Simulation summary

| formula | symmetry | case | functional | remark | result |
|---|---|---|---|---|---|
| Sn2GeSe6 | C2/m, monoclinic | isolated sheet, 1 monolayer | HSE06@PBE | - | ionization potential 6.28 eV |
| cotunnite-type CaH2 | Pnma, orthorhombic | - | DFT (r2SCAN) | - | calculated widest gap in the density of states around EF 3.509 eV; calculated highest occupied to lowest unoccupied eigenvalue gap 3.509 eV |
| TaTiRu2 | P4/mmm, tetragonal | (110) face, 6.5 Å thin film | DFT-PBEsol | - | E_surf 2.60 J/m² |
| NaYbS2 | R-3m, rhombohedral | (11-20) face, 3.9 Å thin film | DFT-PBE | 4f levels left out | conduction band minimum below the vacuum level 2.73 eV |
| MgSiO3 | P-1, triclinic | - | DFT-PBE | - | lattice constant a 2.919 Å; length of lattice vector b 5.637 Å; lattice parameter c 6.546 Å |
| ordered Na1.5Li1.5Sb | P3m1, trigonal | (11-20) face, 12.7 Å thin film | HSE06@PBE | - | calculated lowest direct band-gap energy E_dir 1.361 eV |
| ordered Al0.5In1.5O3 | R3, rhombohedral | - | DFT (LDA) | doubtful | orientationally averaged effective hole mass (harmonic average) 2.257 m_e |
| Al2B3N5 | Cm, monoclinic | - | r2SCAN+rVV10 | - | calculated widest gap in the density of states around EF 3.032 eV; calculated highest occupied to lowest unoccupied eigenvalue gap 3.032 eV |
| Ga3P2As | P3m1 | - | DFT-PBE | doubtful: it includes the strain energy of another functional's geometry | E_form -0.34 eV per atom |
| C54 TiGe2 | Fddd | (010) surface, 10.8 Å film | DFT-PBEsol | - | average DOS within approximately ±0.2 eV of the Fermi level 0.537 states/eV per atom |
| SnSeS | - | (110) film, about 8 Å thick ({100} on the underlying cubic axes), with O for the outermost S | HSE06@PBE | - | calculated bandgap energy 1.37 eV |
| 2H-SnS2 | P-3m1 | sheet, 4 layers | DFT (LDA) | - | cleavage energy Ecl 0.17 J/m² |